Ge$_9$C (Cm), (010)-oriented surface, t$_{film}$ = 7.7 Å
functional: DFT (PBEsol)
remark: doubtful: the gap is so narrow that the bands may be crossed or inverted
calculated smallest direct gap: 0.148 eV

rhenium telluride ReTe$_2$ (P$\bar{1}$), freestanding sheet, 1-layer
functional: HSE06+D3
calculated smallest direct gap: 1.715 eV
hole mass (harmonic mean over directions): 0.965 m_e

CsAuClF$_2$ (C2/m), (010)-oriented surface, t$_{film}$ = 9.8 Å
functional: hybrid DFT (HSE06)
calculated smallest direct gap: 2.793 eV

MgSn2Sb2 (Cmc21), (110) surface, 9.1 Å film
functional: hybrid DFT (HSE06)
calculated smallest direct gap: 0.423 eV